First-principles data

## trigonal MnFePdNi(112̄0) (space group P3m1), 6.4 Å thick film
DFT-r2SCAN results
remark: doubtful
surface energy σ: 1.84 J/m2

## triclinic FrSnTe₃(001) (space group P1̄), 7.1 Å thick film
MS0 results
remark: doubtful: it includes the strain energy of another functional's geometry
surface energy σ: 0.22 J/m2

## tetragonal LaTaGe(100) (space group P4/nmm), 6.1 Å thick film
DFT-PBEsol results
surface energy σ: 1.70 J/m2

## orthorhombic ErCrO₃(100), 5.5 Å thick film
SCAN+rVV10 results
remark: doubtful: it includes the strain energy of another functional's geometry
surface energy σ: 2.03 J/m2

## orthorhombic CoNi₃Si₄(110) (space group Pmc2₁), 8.5 Å thick film
DFT-PBEsol results
surface energy σ: 2.35 J/m2

## orthorhombic InMnF₃(010) (space group Ama2), 13.5 Å thick film
optB88-vdW results
remark: not the ground state; doubtful: it includes the strain energy of another functional's geometry
surface energy σ: 0.16 J/m2

## orthorhombic La₂TaN₃O(100) (space group Immm), 9.9 Å thick film
r²SCAN+rVV10 results
surface energy σ: 1.62 J/m2

## tetragonal Na₄InBr₅(110) (space group I4/m), 13.5 Å thick film
DFT (LDA) results
remark: doubtful: it includes the strain energy of another functional's geometry
surface energy σ: 0.28 J/m2